Calculated properties

Task: estimate the r²SCAN+SOC result for conduction electrons in Sc6WO12 (space group R-3, no. 148) (remark: The electrons are so heavy that they may hop rather than move in bands, which the calculation assumes).
Answer: 300 K Seebeck coefficient when doped to 1e+18 carriers per cubic centimeter -758 uV/K, 300 K Seebeck coefficient when doped to 1e+19 carriers per cubic centimeter -560 uV/K, 300 K Seebeck coefficient when doped to 1e+20 carriers per cubic centimeter -360 uV/K and 300 K Seebeck coefficient when doped to 1e+21 carriers per cubic centimeter -156 uV/K

Q: What does HSE06+SOC give for conduction electrons in InPO4·H2O (space group P-1, no. 2)?
A: The 300 K Seebeck coefficient when doped to 1e+18 carriers per cubic centimeter is -394 uV/K, the 300 K Seebeck coefficient when doped to 1e+19 carriers per cubic centimeter is -204 uV/K and the 300 K Seebeck coefficient when doped to 1e+20 carriers per cubic centimeter is -64 uV/K.

Q: What does r²SCAN+SOC give for conduction electrons in SrSc2O4 (space group Fd-3m, no. 227)?
A: The 300 K Seebeck coefficient when doped to 1e+18 carriers per cubic centimeter is -543 uV/K, the 300 K Seebeck coefficient when doped to 1e+19 carriers per cubic centimeter is -346 uV/K, the 300 K Seebeck coefficient when doped to 1e+20 carriers per cubic centimeter is -163 uV/K and the 300 K Seebeck coefficient when doped to 1e+21 carriers per cubic centimeter is -46 uV/K.

Q: What does r²SCAN+SOC give for hole transport in Lu2MoO6 (space group C2/c, no. 15)?
A: The 300 K Seebeck coefficient when doped to 1e+18 carriers per cubic centimeter is 666 uV/K, the 300 K Seebeck coefficient when doped to 1e+19 carriers per cubic centimeter is 467 uV/K, the 300 K Seebeck coefficient when doped to 1e+20 carriers per cubic centimeter is 266 uV/K and the 300 K Seebeck coefficient when doped to 1e+21 carriers per cubic centimeter is 51 uV/K.